| crystal | space group | system | theory | remark | result |
|---|---|---|---|---|---|
| (001) Ta₃Al surface | Cmcm, orthorhombic | d_slab = 4.7 Å | PBEsol | - | density of states within about 0.2 eV of the Fermi level 1.209 states/eV per atom |
| (101̄1) Mg₂Sc₂Ag₃ surface | R3̄m, rhombohedral | d_slab = 8.1 Å | BLYP | - | density of states within about 0.2 eV of the Fermi level 0.858 states/eV per atom |
| (101) ScCr₂Ga₄ surface | I4/mmm, tetragonal | d_slab = 3.9 Å | r²SCAN+rVV10 | doubtful: the cell's symmetry or starting geometry may have kept it from a lower structure | density of states within about 0.2 eV of the Fermi level 0.455 states/eV per atom; spin polarisation near the Fermi level -4.02 %; largest spin moment on one atom 0.449 μB |
| SrAu₄ZnIn | - | (100) film, thickness ≈ 7 Å | HSE06 | - | density of states within about 0.2 eV of the Fermi level 0.289 states/eV per atom |
| V₄Au₂CN | P3̄m1, trigonal | - | PBEsol+SOC | - | density of states within about 0.2 eV of the Fermi level 0.623 states/eV per atom |
| Y₂RhNiAl | Imm2, orthorhombic | - | HSE06 | - | density of states within about 0.2 eV of the Fermi level 0.581 states/eV per atom |
| (001) CoNiSi surface | Pnma, orthorhombic | d_slab = 7.0 Å | LDA | - | density of states within about 0.2 eV of the Fermi level 0.840 states/eV per atom |
| (0001) La₂Pd₆B surface | P3̄m1, trigonal | d_slab = 21.2 Å | HSE12s | - | density of states within about 0.2 eV of the Fermi level 0.301 states/eV per atom |
| (110) ScAgCuIn surface | F4̄3m, cubic | d_slab = 9.2 Å | PBEsol | - | density of states within about 0.2 eV of the Fermi level 0.587 states/eV per atom |
| (100) BaAuIn₂Ge surface | I4mm, tetragonal | d_slab = 9.3 Å | HSE06 | - | density of states within about 0.2 eV of the Fermi level 0.568 states/eV per atom |
| La₂ScZn | P4mm, tetragonal | - | PBEsol | - | density of states within about 0.2 eV of the Fermi level 1.223 states/eV per atom; mean Fermi velocity 2.849 10⁵ m/s; shear modulus (Hill average) 26.75 GPa; Young's modulus (Hill average) 65.18 GPa; elastic constant C11 76.98 GPa; elastic constant C12 18.92 GPa |
| ThSe | - | (110) film, about 10 Å thick, with Hf for the outermost Th | PBEsol | - | density of states within about 0.2 eV of the Fermi level 0.822 states/eV per atom |
| (110) Ti₃Ru surface | Fm3̄m, cubic | d_slab = 6.6 Å | BEEF-vdW | - | density of states within about 0.2 eV of the Fermi level 1.500 states/eV per atom; spin polarisation near the Fermi level 5.42 %; largest spin moment on one atom 0.919 μB |
| (100) MgPt₅Ag₂ surface | I4/mmm, tetragonal | d_slab = 3.9 Å | r²SCAN | - | density of states within about 0.2 eV of the Fermi level 1.020 states/eV per atom |
| BaFeSi₃ | I4mm, tetragonal | - | r²SCAN | - | density of states within about 0.2 eV of the Fermi level 0.767 states/eV per atom |
| (010) UMoC₂ surface | Pnma, orthorhombic | d_slab = 7.9 Å | SCAN+rVV10 | - | density of states within about 0.2 eV of the Fermi level 1.323 states/eV per atom |
| MgLaAgIn | F-43m | (110) surface, 12.9 Å film | HSE06 | - | density of states within about 0.2 eV of the Fermi level 0.457 states/eV per atom |
| (100) IrPt₃ surface | P4/nmm, tetragonal | d_slab = 6.9 Å | r²SCAN | - | density of states within about 0.2 eV of the Fermi level 1.501 states/eV per atom |
| (101) MoSi2-type Au₂Al surface | - | d_slab = 9.3 Å | HISS | - | density of states within about 0.2 eV of the Fermi level 0.256 states/eV per atom |
| (110) MnCo₂Al₃ surface | P4/mmm, tetragonal | d_slab = 8.0 Å | LDA | - | density of states within about 0.2 eV of the Fermi level 0.675 states/eV per atom; spin polarisation near the Fermi level -12.86 %; largest spin moment on one atom 2.826 μB |
| (110) Nb₅Mo₃ surface | P4/mmm, tetragonal | d_slab = 11.3 Å | HSE06 | - | density of states within about 0.2 eV of the Fermi level 0.708 states/eV per atom |
| TaMn₂S₆ | C2/m, monoclinic | sheet, 2-layer | rVV10 | - | density of states within about 0.2 eV of the Fermi level 0.413 states/eV per atom; spin polarisation near the Fermi level -82.67 %; largest spin moment on one atom 2.551 μB |
| Sc₃Pd₂Cu | P4/mmm, tetragonal | - | r²SCAN+D3(BJ) | - | density of states within about 0.2 eV of the Fermi level 0.611 states/eV per atom |
| (100) BaAuNiSn₂ surface | P4/nmm, tetragonal | d_slab = 7.0 Å | PBEsol | - | density of states within about 0.2 eV of the Fermi level 0.732 states/eV per atom |